H substituting for O in pyrite-type SnO2 (Pa-3) (1 in 16) was studied in hybrid DFT (HSE06) (remark: doubtful: it includes the strain energy of another functional's geometry), where its substitution energy equals 4.66 eV.